Simulation summary

Crystal  Symmetry  Case  Functional  Remark  Result
tetragonal Rh2TiSi  I4/mmm, no. 139  neutral Si-site vacancy (V_Si), 32-atom cell, from the pure elements  HSE06  doubtful: it includes the strain energy of another functional's geometry  formation enthalpy 2.66 eV
cubic InAgMg3  Pm-3m, no. 221  neutral Ag on the In site (Ag_In), 30-atom cell  HSEsol  -  density of states within about 0.4 eV of the Fermi energy 0.287 states/eV per atom
Sc5Ni2Sn  Fmmm  neutral Sc vacancy (3-fold site), 32-atom cell, from the pure elements  r²SCAN  -  formation enthalpy 2.09 eV
Cd4SSe2Te  Amm2  -  TASK  -  effective mass of electrons 0.17 mₑ
rhombohedral SnMn2CaO6  R3, no. 146  substitutional Mg impurity at the Mn site (Mg_Mn) (site 2 of 2), 1 in 8  LDA  doubtful: it includes the strain energy of another functional's geometry  substitution energy -2.57 eV
CaPd2Sb  Pnma  Ta substituting for Ca, 1 in 8  LDA  -  density of states within about 0.4 eV of the Fermi energy 0.364 states/eV per atom
cubic GaInHf6N  F-43m, no. 216  -  PET-OMat-S (machine-learned potential)  -  G_Hill 40.88 GPa; VRH Young's modulus 110.8 GPa; highest zone-center phonon frequency of the computed cell 482.8 cm^-1; E_mix (ref. Hf6In2N and Hf6Ga2N, both Fm-3m) 6.156 meV per atom; ν_VRH 0.356; isotropic aggregate V_P 3.858 km/s
tetragonal In4CuPd  I422, no. 97  neutral Pd-site vacancy (V_Pd), 24-atom cell, from the pure elements  mBEEF  doubtful: it includes the strain energy of another functional's geometry  formation enthalpy 1.61 eV
Zr2Ta3Ge4  P21/c  (010) surface, 13.9 Å film  r2SCAN+SOC  -  vacuum work function 3.63 eV
rhombohedral PbMgS2(11-20) surface  R-3m, no. 166  5.8 Å film  PET-OMat-S (machine-learned potential)  -  specific surface energy 0.62 J m-2
monoclinic Ge2Mg2Se3Te  Cm, no. 8  -  PET-MAD-S 1.6 (machine-learned potential)  -  E_f -0.70 eV atom⁻¹
CsHg2GaSe4  I222  (100) surface, 13.3 Å film  PBEsol  -  valence band maximum below the vacuum level 5.24 eV
rhombohedral Ni2PtCo4(11-20) surface  R3m, no. 160  3.8 Å film  EAM (force field)  -  specific surface energy 2.35 J m-2
trigonal NiCo4Fe(11-20) surface  P3m1, no. 156  4.9 Å film  HSE06  doubtful: the cells may differ in a second way, such as a distortion that only some of them made, so their differences needn't come from the stated change  density of states within about 0.2 eV of the Fermi energy 0.196 states/eV per atom; electron spin polarization in an energy window around E_F 44.91 %
FeCo2Pt5Ni2  P2/m  (110) surface, 6.9 Å film  HSE06  -  density of states within about 0.2 eV of the Fermi energy 0.232 states/eV per atom; electron spin polarization in an energy window around E_F -8.01 %; maximum local spin moment 3.578 μ_B
SrNiH6  R-3m  (11-20) surface, 11.6 Å film  r²SCAN  -  calculated E_g^dir 2.261 eV
rhombohedral W5Nb2(0001) surface  R-3m, no. 166  6.4 Å film  SevenNet-0 (machine-learned potential)  -  specific surface energy 4.71 J m-2
orthorhombic NiCoSi4  Pmmn, no. 59  substitutional Pd impurity at the Co site (Pd_Co), 1 in 4  TPSS  -  density of states within about 0.4 eV of the Fermi energy 0.176 states/eV per atom
rhombohedral GaCuNiLa(11-20) surface  R3m, no. 160  6.3 Å film  r²SCAN  -  avg. NN distance r_NN 2.473 angstrom; film thickness t from the outermost nuclear positions 4.503 angstrom; minimum nearest-neighbour distance 2.373 angstrom
tetragonal ordered In0.5Ga0.5S  I4/mcm, no. 140  substitutional Hg impurity at the Ga site (Hg_Ga), 1 in 8  PBEsol  -  density of states within about 0.4 eV of the Fermi energy 0.189 states/eV per atom
monoclinic Al3Ga4P4As3  Cm, no. 8  -  TM  -  calculated largest spacing between adjacent energy levels near the Fermi level 1.429 eV; calculated energy gap between occupied and unoccupied states 1.429 eV
LaCu2GaGe  I4mm  Au substituting for Ga, 1 in 5  r²SCAN  -  a 4.267 angstrom; cell length c 10.08 angstrom; average bond length at the dopant site (5 nearest neighbors) 2.644 angstrom; relative change in volume per atom 0.760 %
tetragonal SnRu5Hf4(110) surface  P4/mmm, no. 123  9.1 Å film  PBEsol  -  vacuum work function 4.46 eV
tetragonal SnCdRb2Te4(100) surface  I-42m, no. 121  4.4 Å film  HSE06  -  calculated band gap 2.35 eV